DFT results

Calculations on the (Sr_{Zr} + Cl_{O}) complex in monoclinic zirconium oxide (lowest formation energy configuration for each q) with r²SCAN (remark: not checked against measurements) yield a relaxation volume of the defect with charge -1, electron chemical potential at the VBM of 15.2 Å³, an Ω_rel for q = -1 with EF at the conduction-band minimum of 15.1 Å³, a change in formation energy per unit tensile biaxial strain in the (001) plane for charge state -1 with the Fermi level at the valence band maximum of -482 meV/% and a slope of defect formation energy vs. tensile strain, uniaxial stress along [100], charge -1, Fermi level at the valence band edge of -108 meV/%.
With DD-r2SCAN, we obtain for the (V_{Al} + Zn_{Al}) complex in alpha-aluminium oxide (lowest formation energy configuration for each q) (remark: the spin is unsure; not checked against measurements) a relaxation volume of the defect with charge -1, electron chemical potential at the VBM of 9.0 Å³ and an Ω_rel for q = -1 with EF at the conduction-band minimum of 0.9 Å³.
With r²SCAN, we obtain for the (Li_{Be} + B_{Be}) complex in wurtzite beryllia (space group P63mc, hexagonal) (lowest formation energy configuration for each q) (remark: the pair may not be bound; not checked against measurements) a relaxation volume of the defect with charge -2, electron chemical potential at the VBM of 11.2 Å³, an Ω_rel for q = -2 with EF at the conduction-band minimum of -4.6 Å³, a change in formation energy per unit tensile biaxial strain in the (001) plane for charge state -2 with the Fermi level at the valence band maximum of -405 meV/%, a rate of change of the formation energy with uniaxial-stress tensile strain along [100], q = -2, Fermi energy at the valence band edge, lowest value over orientations of -189 meV/% and an upper limit over orientations of the formation energy vs. tensile strain slope, uniaxial stress along [100], charge -2, Fermi energy at the valence band edge of -91 meV/%.
With r²SCAN, we obtain for the Pt_{i} defect in hafnium orthosilicate (space group I41/amd, tetragonal) (ground-state configuration along the migration path) (remark: not checked against measurements) a relaxation volume in charge state 0 of 11.7 Å³.
Calculations on C on O's site next to C on O's site in alpha-quartz SiO2 (space group P3221) (in its lowest form at each charge) with DD-r2SCAN (remark: depends on the cell's size; not checked against measurements) yield a relaxation volume of the defect with charge -1, electron chemical potential at the VBM of -6.7 Å³ and an Ω_rel for q = -1 with EF at the conduction-band minimum of -27.3 Å³.
Calculations on the Hg_{Ga} defect in 3C-gallium(III) phosphide (lowest formation energy configuration for each q) with DD-r2SCAN (remark: not checked against measurements) yield a relaxation volume of the defect with charge -1, electron chemical potential at the VBM of 8.3 Å³, an Ω_rel for q = -1 with EF at the conduction-band minimum of 11.1 Å³, a change in formation energy per unit tensile biaxial strain in the (001) plane for charge state -1 with the Fermi level at the valence band maximum of -54 meV/% and a slope of defect formation energy vs. tensile strain, uniaxial stress along [110], charge -1, Fermi level at the valence band edge of -26 meV/%.
Calculations on the Te_{O} defect in bixbyite indium sesquioxide (lowest formation energy configuration for each q) with HSE (remark: not checked against measurements) yield a relaxation volume in charge state 0 of 26.5 Å³, a min. slope of formation energy vs. (001) biaxial tensile strain across orientational variants of the defect, charge 0 of -330 meV/%, an upper bound over defect orientations of the formation energy change per unit tensile biaxial strain in the (001) plane, defect charge 0 of -217 meV/%, a rate of change of the formation energy with uniaxial-stress tensile strain along [110], q = 0, lowest value over orientations of -172 meV/% and a strain derivative of the defect formation energy for uniaxial stress along [110] (tensile strain positive), charge state 0, maximum over defect orientations of -46 meV/%.
Calculations on Cl bound to the Mo vacancy in molybdenum disilicide (space group I4/mmm, tetragonal) (Cl adjacent to 5 Si) with r²SCAN (remark: rough, from a coarse k-mesh) yield a V_rel of 9.4 Å³.
Calculations on the (V_{Ca} + Cd_{Ca}) complex in calcium fluoride (space group Fm-3m, cubic) (ground-state configuration along the migration path) with r²SCAN (remark: a rival form or path lies close; an unsure charge correction; not checked against measurements) yield a relaxation volume of the defect with charge -2, electron chemical potential at the VBM of 15.7 Å³ and an Ω_rel for q = -2 with EF at the conduction-band minimum of -5.8 Å³.
With DD-r2SCAN, we obtain for Ta on Hf's site next to a vacancy of O in HfZrO4 (space group Pc) (an ordered alloy, in its lowest form at each charge) (remark: not checked against measurements) a relaxation volume of the defect with charge +1, electron chemical potential at the VBM of -5.2 Å³, an Ω_rel for q = +1 with EF at the conduction-band minimum of -3.0 Å³, a change in formation energy per unit tensile biaxial strain in the (001) plane for charge state +1 with the Fermi level at the valence band maximum of 58 meV/% and a slope of defect formation energy vs. tensile strain, uniaxial stress along [100], charge +1, Fermi level at the valence band edge of -6 meV/%.
Calculations on the (H_{i} + Mg_{Si}) complex in 4H-silicon carbide (space group P63mc, hexagonal) (lowest formation energy configuration for each q) with r²SCAN (remark: not checked against measurements) yield a relaxation volume of the defect with charge -1, electron chemical potential at the VBM of 10.2 Å³, an Ω_rel for q = -1 with EF at the conduction-band minimum of 9.8 Å³, a change in formation energy per unit tensile biaxial strain in the (001) plane for charge state -1 with the Fermi level at the valence band maximum of -259 meV/%, a rate of change of the formation energy with uniaxial-stress tensile strain along [100], q = -1, Fermi energy at the valence band edge, lowest value over orientations of -113 meV/% and an upper limit over orientations of the formation energy vs. tensile strain slope, uniaxial stress along [100], charge -1, Fermi energy at the valence band edge of -99 meV/%.
With r²SCAN, we obtain for the Co_{i} defect in sinoite (disilicon dinitride oxide) (ground-state configuration along the migration path) (remark: a rival form or path lies close; not checked against measurements) a relaxation volume in charge state 0 of -3.1 Å³.